ωB97M-V//PBE0-D3(BJ) predicts that the gas-phase reaction GeCl2(NMe3) → GeCl2 + NMe3 (remark: not checked against measurements) has an enthalpy of bond dissociation at 298 K of 110.5 kJ/mol, a Gibbs free energy of reaction at 298 K and 1 bar of 61 kJ/mol, a Gibbs free energy of reaction at 500 K and 1 bar of 27 kJ/mol and a Gibbs free energy of reaction at 700 K and 1 bar of -6 kJ/mol.
ωB97M(2)//PBE0-D3(BJ) gives the gas-phase reaction Mo(PhEt)(CO)3 → Mo(CO)3 + PhEt (PhEt: ethylbenzene) (remark: not checked against measurements) an enthalpy of bond dissociation at 298 K of 303.7 kJ/mol.